HISS predicts that the neutral point defect v<sub>Nb</sub> (site 3 of 3) in trigonal V<sub>2</sub>Nb<sub>3</sub>C<sub>2</sub>N<sub>3</sub> in P3m1 (40-site supercell) has an average DOS within approximately ±0.4 eV of the Fermi level of 0.269 states/eV per atom.

HISS predicts that the neutral point defect C<sub>N</sub> (site 2 of 3) in rhombohedral Hf<sub>6</sub>CN<sub>5</sub> in R-3 (48-site supercell) has an average DOS within approximately ±0.4 eV of the Fermi level of 0.169 states/eV per atom.